Q: What does LAK on r2SCAN geometries give for an O atom (bonded to 1 In, 1 Ga and 1 Zn; 3.34 Å from the defect) at an O vacancy (charge 0; the missing O was bonded to 2 In and 1 Ga; nearest metals Ga at 1.7 Å, In at 2.0 Å, In at 2.5 Å, Zn at 2.9 Å and In at 3.0 Å) in amorphous InGaZnO4 generated with a cooling rate of 270 K/ps (remark: such values missed their lab check; a learned potential made the glass)?
A: The ¹⁷O quadrupolar coupling constant C_Q is 4.04 MHz.